Simulation summary

At the r2SCAN level, the (100) facet of NbWO₄ (niobium tungsten oxide) (Cmmm) (14.1 Å film) shows a work function of 4.76 eV.
According to PBE, the (100) facet of InGaAl₂N₄ (indium gallium aluminum nitride) (I4̄) (4.6 Å film) has an average distance from each atom to its closest neighbor of 1.836 angstrom, a film thickness (nucleus to nucleus) of 3.853 angstrom and a min. internuclear distance of 1.502 angstrom.
According to PBEsol, the (112̄0) facet of ScGaAlN₃ (scandium gallium aluminum nitride) (P3m1) (4.6 Å film) has an IP of 4.16 eV.
According to PBEsol, the (100) facet of Sr₂HfZrO₆ (strontium hafnium zirconium oxide) (I4/m) (11.5 Å film) has an EA of 2.12 eV.
At the PBE level, a (110)-oriented B1 HfC surface (11.5 Å film) shows an average distance from each atom to its closest neighbor of 2.263 angstrom, a film thickness (nucleus to nucleus) of 9.762 angstrom and a min. internuclear distance of 2.180 angstrom.
At the PBEsol level, ordered CdS₀.₅Se₀.₅ (P3m1) shows a lattice parameter a of 4.216 angstrom and a lattice parameter c of 6.882 angstrom.
According to WC, the (001) facet of La₄Y₂O₉ (lanthanum yttrium oxide) (C2/m) (8.8 Å film) has a surface energy σ of 0.74 J m-2.
According to PBE0, Y₂TaNbO₇N (P1) (middle pair) has a calculated energy gap between occupied and unoccupied states of 2.620 eV, a net magnetic moment of the simulation cell (spin only) of 2 μ_B and a highest spin moment of any atom of 1.297 μ_B.